Simulation summary

r2SCAN+rVV10 predicts that the band of the Hf-O stretch of OH bonded to Hf and Zr (one mode per cell) at the reacting site after the step Zr-O-H* + HfCl4 → Zr-O-HfCl3* + HCl (earlier: ZrCl4 binds at O-H and loses Cl as HCl, then H2O replaces the grafted group's Cl with OH, releasing HCl (three times)) on α-cristobalite SiO2(101) with 4.9 single silanols per nm² (1.6 nm² cell) (remark: the product may have lower forms; less sure, as it couples to atoms that were held) has a proportion of the band due to the named motion of 59 %.